Calculated properties

Formula, Symmetry, Method, Shortest bond length from Pt to its first coordination sphere [Å], Maximum distance from Pt to its first-shell neighbors [Å]
Sn2PtS3Se3, Cm, r2SCAN+rVV10, 2.411, 2.524
Sr2HfPtO6, C2/m, r2SCAN meta-GGA, 2.006, 2.009
TaNbPt2Pd8, C2/m, r2SCAN meta-GGA, 2.734, 2.797